DFT results

Formula & Space group & Case & Functional & Remark & Highest zone-center phonon [cm-1] \\
\hline
cubic Cu-Mg compound CuMg & Pm-3m & +1.5% shear strain between [001] and [110] & DFT-PBEsol & without LO-TO splitting & 251 \\
rhombohedral lithium tantalum niobium oxide (Li2TaNbO6) & R-3 & - & DFT-PBEsol & without LO-TO splitting & 890 \\
tetragonal CsPbBr2Cl & P4/mmm & +1% biaxial strain in the (110) plane & PET-MAD-S 1.6 (machine-learned potential) & without LO-TO splitting & 113 \\
monoclinic ordered Ge0.5Si0.5O2 & P2_1 & -1.5% biaxial strain in the (001) plane, other dimensions held & PET-OMat-S (machine-learned potential) & without LO-TO splitting & 1127 \\
cubic calcium zirconium tin oxide (Ca2ZrSnO6) & Fm-3m & - & DFT-PBEsol & without LO-TO splitting & 866 \\
tetragonal Ta-V-Rh compound TaVRh2 & P4/mmm & - & PET-OMat-S (machine-learned potential) & without LO-TO splitting & 255 \\
rhombohedral iridium cobalt silicide (IrCo3Si4) & R3 & - & DFT-PBE & without LO-TO splitting & 421 \\
trigonal GaAl2BAs4 & P3m1 & - & SevenNet-0 (machine-learned potential) & without LO-TO splitting & 539 \\